Simulation summary

Q: What does DFT (PBEsol) give for WNiSi$_2$ (space group Cm)?
A: The lowest optical phonon at the zone centre (negative if imaginary) is 132.4 cm⁻¹.

Q: What does DFT (LDA) give for MgSnPAs (space group I2$_1$2$_1$2$_1$)?
A: The theoretical smallest direct gap is 0.733 eV.

Task: estimate the DFT (PBEsol) result for SrGaP (space group P3m1) (remark: without LO-TO splitting).
Answer: highest zone-center phonon frequency 257 cm⁻¹

Q: What does rVV10 give for ScGaZnO4 (space group R3m) (+0.75% biaxial strain in the (0001) plane)?
A: The energy relative to the unstrained cell is 0.960 meV/atom and the mean in-plane stress, positive in tension is 2.038 GPa.

Q: What does hybrid DFT (HSE06) give for rhombohedral Rb₂InBiI₆ (space group R-3, rhombohedral)?
A: The theoretical smallest direct gap is 1.456 eV.

Task: estimate the HISS result for Hf2FePd9 (space group P-3m1) (remark: not the ground state).
Answer: net magnetic moment 0.38 μB per atom

Task: estimate the hybrid DFT (HSE06) result for Au$_2$ZnSiS$_4$ (space group Pmn2$_1$) (-3.6% (001) biaxial strain).
Answer: lattice constant a 7.180 Å, lattice constant b 7.043 Å, lattice constant c 6.547 Å, density 6.176 g/cm³, mean distance to the nearest neighbour 2.215 Å and shortest distance from S to its first shell of neighbours 2.126 Å

Q: What does DFT (PBEsol) give for Cd2Hg4SOTe4 (space group C2)?
A: The volume is 29.0 Å³ per atom.